[r2SCAN] ferroelectric orthorhombic O₂Zr: E − E_fluorite = -39.38 meV per atom
[WC] trigonal AlAsGa₂P₂ (space group P3m1, #156): me* = 0.10 m0
[revTPSS] HfSe2 (space group P63/mmc) (remark: doubtful): density of states within about 0.2 eV of the Fermi energy = 0.173 states/eV per atom
[LDA] orthorhombic intermetallic Mn₂AuAl (space group Pmmm, #47), +1.5% biaxial strain in the (001) plane, other dimensions held: net spin moment = 1.4 Bohr magnetons per atom
[MACE-MPA-0 (machine-learned potential)] tetragonal intermetallic MnCoNi₆ (space group P4/mmm, #123): average volume per atom = 11 Å3/atom
[GW (G0W0@PBE)] rhombohedral lithium niobium chloride LiNbCl₆ (space group R-3, #148), -2.4% uniaxial strain along [0001]: calculated band-gap energy = 3.7 eV
[PBEsol] trigonal calcium cadmium phosphide CaCd₂P₂ (space group P-3m1, #164), -1% biaxial strain in the (0001) plane: out-of-plane strain ε⊥ for the (0001) orientation = 0.715 %
[PBE] trigonal intermetallic Ru₆Rh₇Co (space group P3m1, #156), -1% biaxial strain in the (0001) plane: density of states within about 0.4 eV of the Fermi energy = 1.195 states/eV per atom, DOS spin polarization near EF = -0.80 %, max. atomic spin moment ms = 1.512 μB, strain energy = 5.280 meV per atom, mean in-plane normal stress in the tension-positive convention = -5.942 GPa
[PBE] Cd5STe4 (space group R3m) (remark: doubtful: the gap is so narrow that the bands may be inverted): hole effective mass (harmonic mean over directions) = 0.123 m0
[PBE+D3(BJ)] Pb2Zn3P2O2 (space group I4/mmm), -3.6% uniaxial strain along [100]: lattice constant c = 18.27 Å, density = 7.976 g/cm^3, average distance from each atom to its closest neighbor = 2.319 Å, d_min(Pb–first shell) = 2.570 Å, d_max from Pb to its first coordination shell = 2.649 Å, mean strain normal to the load axis = 1.397 %
[RPBE] FeIr3Sn4 (space group R3), +2.4% biaxial strain in the (0001) plane (remark: not the ground state): net spin moment = 0.2 Bohr magnetons per atom
[MACE-MPA-0 (machine-learned potential)] VHfCN (space group P4/mmm), +1% biaxial strain in the (001) plane: average volume per atom = 11 Å3/atom